Simulation summary

formula, space group, method, result
Y4InTe2Se, P2/m, r2SCAN+rVV10, Drude plasma energy ħΩ_p 3.34 eV; rms Fermi velocity ⟨v_F²⟩^(1/2) 5.42 ×10⁵ m/s; ρ·λ 25.5 ×10⁻¹⁶ Ω m²; lowest Drude plasma frequency 2.98 eV; maximum plasma frequency 3.60 eV; figure of merit ρλ along the optimal transport axis 22.6 ×10⁻¹⁶ Ω m²
Li2WSi2O7, P-1, r2SCAN+U shifted to the HSE06 gap, calculated optical absorption onset relative to E_g 1.63 eV; absorption threshold for vertical transitions at α = 10 μm⁻¹ 4.69 eV; coefficient of direct absorption for 589 nm light 0.26 per μm; η_max of an ideal 0.5 μm thick solar cell (direct transitions only) 3.9 %
orthorhombic BaZn2O3, "Immm, #71", r²SCAN, elastic constant C44 58.5 GPa; elastic constant C55 45.2 GPa; elastic constant C66 85.0 GPa
cubic In7Cl9, "Pa-3, #205", HSE, calculated electronic band gap 2.71 eV
TiTaW14, Cmmm, r²SCAN, ⟨ε_2^inter⟩ (800–2500 nm) 35
cubic TiMn2Co, "F-43m, #216", r²SCAN, "real permittivity ε′ at 633 nm 2.4; optical dielectric constant (imaginary part, 633 nm) 29"
hexagonal LaPd3Bi3, "P6_3/m, #176", r2SCAN+rVV10, d_NN(Pd–Bi) 2.73 Å; d_NN(La–Pd) 3.21 Å
SrNi2TeO6, R3, r2SCAN+U, m_h (∥ ab) 42 mₑ
Pa3NpN7, Cmcm, r²SCAN, Pa 6d orbital occupancy per atom 1.8; occupied Pa 6d band centre relative to the VBM -3.30 eV; Pa 5f orbital occupancy per atom 1.5; occupied Pa 5f band centre relative to the VBM -1.70 eV; Np 6d orbital occupancy per atom 1.8; occupied Np 6d band centre relative to the VBM -3.39 eV
tetragonal Co2HfIn, "P4/mmm, #123", r²SCAN, density of states at the Fermi level with spin-orbit coupling 0.47 per eV per atom
monoclinic TaSe3, "P2_1/m, #11", r2SCAN+rVV10, Drude plasma energy ħΩ_p 1.94 eV; rms Fermi velocity ⟨v_F²⟩^(1/2) 4.54 ×10⁵ m/s; ρ·λ 60.3 ×10⁻¹⁶ Ω m²; lowest Drude plasma frequency 0.62 eV; maximum plasma frequency 3.15 eV; figure of merit ρλ along the optimal transport axis 23.1 ×10⁻¹⁶ Ω m²
monoclinic K2Na2ThO4, "C2/m, #12", r2SCAN + spin-orbit coupling, valence-band spin splitting 0.00 meV; valence-band spin-splitting strength α_v 0.00 eV Å; CB spin splitting 0.00 meV; k-linear conduction-band spin-splitting coefficient 0.00 eV Å
C8H8Cl2CuN4O8, C2/c, r2SCAN+rVV10, Cl quadrupolar coupling constant C_Q (absolute value) 2.46 MHz; highest Cl NQR frequency 1.26 MHz
tetragonal Pd4AuIn3, "P4/mmm, #123", r²SCAN, Drude plasma energy ħΩ_p 6.61 eV; rms Fermi velocity ⟨v_F²⟩^(1/2) 9.11 ×10⁵ m/s; ρ·λ 10.5 ×10⁻¹⁶ Ω m²; lowest Drude plasma frequency 6.40 eV; maximum plasma frequency 6.71 eV; figure of merit ρλ along the optimal transport axis 10.0 ×10⁻¹⁶ Ω m²
monoclinic Na2TlMnO4, "P2/m, #10", r2SCAN+U, d_NN(Mn–O) 1.92 Å; d_NN(Tl–O) 2.18 Å; d_NN(Na–O) 2.32 Å
Ba2AuBi2, C2/m, r2SCAN+rVV10, absorptance averaged over the solar spectrum in the opaque limit 58 %; light transmittance τ_v of a 10 nm layer 29 %; width of the hyperbolic region 0.00 eV; ⟨ε_2^inter⟩ (800–2500 nm) 9.5